Calculated properties

When TaW3Se5Te3 [Pm, no. 6] is calculated with revTPSS (remark: doubtful: the average over energy may be far from the value at the Fermi level itself, and can even change the other way), the N(E) within ~0.4 eV of E_F is 0.294 states/eV per atom.